Calculated properties

When a neutral Se interstitial in Zn2SeTe (space group P3m1) (under +3% of biaxial strain in the (0001) plane, 36-atom cell) is calculated with HSE06@PBE, the calculated widest gap near the Fermi level is 1.470 eV and the calculated gap between filled and empty levels is 1.470 eV. Experimentally, undoped ZnSe0.5Te0.5 (alloy, F-43m) has a band gap of 2.12 eV.
We ran HSE06@PBE on CdZn5S5Se (space group P3m1, No. 156) and found that its calculated widest gap near the Fermi level is 2.186 eV and its calculated gap between filled and empty levels is 2.186 eV.
When neutral antisite gallium on the selenium sublattice (Ga_Se) (site 5 of 6) in a sheet of In5GaSe6 (36-atom cell) is calculated with HSE06, the calculated widest gap near the Fermi level is 0.737 eV, the net spin moment of the cell is 1 μB and the largest spin moment on one atom is 0.173 μB.
We ran revPBE on neutral antisite magnesium on the zinc sublattice (Mg_Zn) (site 5 of 5) in MgZn5O6 (space group P3m1, No. 156) (36-atom cell) and found that its calculated widest gap near the Fermi level is 1.131 eV and its calculated gap between filled and empty levels is 1.131 eV.